- C-doped anatase TiO2 (1 C replacing Ti per 16 f.u.), stress-free, space group P1, the ideal anatase cell's axes a ≤ b: r2SCAN+rVV10 (remark: not checked against measurements; includes local shifts around the defects) average polar shift of Ti in the a direction 0.009 Å, b component of the average Ti polar displacement 0.011 Å, site-averaged Ti polar displacement δc 0.012 Å
- perovskite CaTiO3 with 1 Zn and 2 Nb both substituting for Ti per 8 formula units, lowest arrangement found, stress-free, space group P1, pseudocubic axes a ≤ b ≤ c: LDA (remark: not checked against measurements; includes local shifts around the defects) average polar shift of Ti in the a direction 0.008 Å, b component of the average Ti polar displacement 0.002 Å, site-averaged Ti polar displacement δc 0.037 Å
- TiO2:Sb,Li (rutile, 3 Sb_Ti + 1 Li_Ti in 16 f.u.), lowest arrangement found, stress-free, space group C2, the ideal rutile cell's axes a ≤ b: r2SCAN+rVV10 (remark: not checked against measurements; the rutile cell can't hold a distortion that may lower it; undoped rutile TiO2 comes out much too soft; includes local shifts around the defects) average polar shift of Ti in the a direction 0.000 Å, b component of the average Ti polar displacement 0.000 Å, site-averaged Ti polar displacement δc 0.004 Å, P_ion (formal charges) 0.5 μC/cm²
- perovskite CaTiO3 with 4 Bi for Ca and 4 Sc for Ti in 8 formula units, one quasi-random cell, stress-free, space group Cc, pseudocubic axes a ≤ b ≤ c: PBEsol (remark: not checked against measurements; the perovskite cell's tilts and polarity may come from its cation order; includes local shifts around the defects) average polar shift of Ti in the a direction 0.113 Å, b component of the average Ti polar displacement 0.113 Å, site-averaged Ti polar displacement δc 0.163 Å
- Gd-substituted rutile TiO2 with interstitial hydrogen (16-f.u. supercell, 1 Gd_Ti, 1 H_i), lowest arrangement found, stress-free, space group P1, the ideal rutile cell's axes a ≤ b: LDA (remark: not checked against measurements; the rutile cell can't hold a distortion that may lower it; undoped rutile TiO2 comes out much too soft; includes local shifts around the defects) average polar shift of Ti in the a direction 0.008 Å, b component of the average Ti polar displacement 0.023 Å, site-averaged Ti polar displacement δc 0.020 Å
- K/Ta co-substituted Sr5Ti4O13 (Ruddlesden-Popper phase, 1 K replacing Sr and 1 Ta replacing Ti in 2 f.u.), lowest arrangement found, stress-free, space group C2, the ideal Ruddlesden-Popper cell's axes a ≤ b: PBEsol (remark: not checked against measurements; includes local shifts around the defects) average polar shift of Ti in the a direction 0.000 Å, b component of the average Ti polar displacement 0.000 Å, site-averaged Ti polar displacement δc 0.041 Å
- perovskite SrTiO3 with 1 Bi for Sr and 1 Sc for Ti in 8 formula units, one quasi-random cell, stress-free, space group R3, pseudocubic axes a ≤ b ≤ c: PBEsol (remark: not checked against measurements; omits the quantum motion that keeps real SrTiO3 non-polar; includes local shifts around the defects) average polar shift of Ti in the a direction 0.086 Å, b component of the average Ti polar displacement 0.086 Å, site-averaged Ti polar displacement δc 0.086 Å
- rutile-type TiO2 with 1 Y and 1 V substituted on the Ti sublattice per 16-formula-unit cell, lowest arrangement found, stress-free, space group P1, the ideal rutile cell's axes a ≤ b: LDA (remark: not checked against measurements; the rutile cell can't hold a distortion that may lower it; undoped rutile TiO2 comes out much too soft; includes local shifts around the defects) average polar shift of Ti in the a direction 0.004 Å, b component of the average Ti polar displacement 0.002 Å, site-averaged Ti polar displacement δc 0.016 Å